DFT results

## Si (silicon), substitutional Au atom, charge 0, spin 1/2, about C1 symmetry, nucleus: Si with 4 Si at 2.35 to 2.36 Å, 3.81 Å from the atom with the most spin
r2SCAN on HSE06 geometries results
remark: not the lowest state that a search found; the ground state is unsure; the isotropic part lacks core polarization
Fermi-contact hyperfine coupling a for silicon-29: -23.8 MHz
²⁹Si dipolar hyperfine coupling T (A∥ = a<sub>iso</sub> + 2T): -4.59 MHz

## alpha-quartz SiO2 (space group P3221), vacancy of Si next to interstitial H, charge +1, spin 1, about C1 symmetry, nucleus: Si with 4 O at 1.61 to 1.62 Å, 3.29 Å from the atom with the most spin
DD-PBE0 on HSE06 geometries results
remark: the isotropic part lacks core polarization
Fermi-contact hyperfine coupling a for silicon-29: 0.04 MHz
²⁹Si dipolar hyperfine coupling T (A∥ = a<sub>iso</sub> + 2T): -0.32 MHz

## beta-Si3N4 (space group P63/m), C on N's site next to P on Si's site, charge -1, spin 1/2, on the N site with 3 Si at a mean 1.74 Å, about Cs symmetry, nucleus: Si with 4 N at 1.71 to 1.75 Å, 2.91 Å from the atom with the most spin, mean of 2 alike
HSE06 results
remark: this charge is never the stable one; the isotropic part lacks core polarization
Fermi-contact hyperfine coupling a for silicon-29: -12.2 MHz
²⁹Si dipolar hyperfine coupling T (A∥ = a<sub>iso</sub> + 2T): -0.46 MHz

## 4H-SiC (space group P63mc), Mg on Si's site next to interstitial H, 4H polytype, charge 0, spin 1/2, on the quasi-cubic site of Si, about C1 symmetry, nucleus: Si with 4 C at 1.85 to 1.89 Å, 1.85 Å from the atom with the most spin, the higher in isotropic coupling's size of 2 such
r2SCAN on HSE06 geometries results
remark: the isotropic part lacks core polarization
Fermi-contact hyperfine coupling a for silicon-29: 26.3 MHz
²⁹Si dipolar hyperfine coupling T (A∥ = a<sub>iso</sub> + 2T): -1.41 MHz

## sinoite (disilicon dinitride oxide), N antisite on the O site next to the O vacancy, charge 0, spin 1/2, about Cs symmetry, nucleus: Si with 4 N at 1.69 to 1.73 Å, 1.69 Å from the atom with the most spin, mean of 2 alike
HSE06 results
remark: the isotropic part lacks core polarization
Fermi-contact hyperfine coupling a for silicon-29: 32.2 MHz
²⁹Si dipolar hyperfine coupling T (A∥ = a<sub>iso</sub> + 2T): -1.10 MHz

## zincblende Si<sub>0.5</sub>Ge<sub>0.5</sub>, Si vacancy, an ordered alloy, charge -3, spin 1/2, about C2v symmetry, nucleus: Si with 4 Ge at 2.40 to 2.43 Å, 2.43 Å from the atom with the most spin, mean of 4 alike
r2SCAN on HSE06 geometries results
remark: the isotropic part lacks core polarization
Fermi-contact hyperfine coupling a for silicon-29: -3.70 MHz
²⁹Si dipolar hyperfine coupling T (A∥ = a<sub>iso</sub> + 2T): -1.44 MHz

## zircon-type hafnium silicate, O vacancy, charge -1, spin 1/2, about Cs symmetry, nucleus: Si with 3 O at 1.69 Å, 2.91 Å from the atom with the most spin
HSE06 results
remark: this charge is never the stable one; the isotropic part lacks core polarization
Fermi-contact hyperfine coupling a for silicon-29: -3.16 MHz
²⁹Si dipolar hyperfine coupling T (A∥ = a<sub>iso</sub> + 2T): -7.59 MHz